[HSE06 hybrid DFT] CdGeI₄, ultrathin sheet: ionization energy = 6.3 eV